Computed values

r2SCAN predicts that NiRhPd6 (P4/mmm) has a μ_Ni of 1.11 μ_B and a μ_Rh of 1.19 μ_B.

r2SCAN predicts that A15 Zr3Sn (Pm-3n) has a μ_Zr of 0.17 μ_B.

r2SCAN+U gives RbTl2UCl6 (R3) a μ_U of 2.72 μ_B.

r2SCAN gives LaMnOTe2 (C2/m) a μ_O of 0.04 μ_B.

r2SCAN predicts that YSc12Al3 (P4/mmm) has a μ_Y of 0.12 μ_B.

r2SCAN predicts that Ba3ZnIn (P21/c) has a μ_Zn of -0.07 μ_B.

r2SCAN predicts that Zr2TaFe8Al (R3m) has a μ_Ta of -0.73 μ_B and a μ_Al of -0.13 μ_B.

r2SCAN predicts that Hf4Mn2In5 (P2/m) has a μ_Mn of 2.83 μ_B.

r2SCAN+U+rVV10 gives LiTlMoCl6 (C2) a μ_Mo of 1.46 μ_B.

r2SCAN+U gives RbVBP2O8(OH) (P21/c) a μ_V of 1.54 μ_B.

r2SCAN gives Ti4VS8 (R-3m) a μ_V of 2.10 μ_B.

r2SCAN+U+rVV10 gives Rb3V2Br9 (P63/mmc) a μ_V of 1.81 μ_B.